We ran DFT-r2SCAN on a neutral Si-on-W antisite (site 2 of 3) in WSiC2 [P3m1] (48-atom cell, from the pure elements) and found that its defect formation energy is -0.79 eV. We ran DFT-PBE on a neutral hafnium monovacancy in HfZrO4 [P-4m2] (24-atom supercell, referenced to the pure elements) and found that its defect formation energy is 16.16 eV.